Computed values

[GGA-PBEsol] Hf₂MoWO₁₀ in No. 6: energy of mixing from HfWO5 and HfMoO5 in the Pm structure = 0.970 meV/atom